Simulation summary

| Compound | Space group | System | Theory | Average DOS within approximately ±0.2 eV of the Fermi level [states/eV per atom] |
|---|---|---|---|---|
| IrRu5 | No. 65 | -1% biaxial strain in the (001) plane | LDA | 0.989 |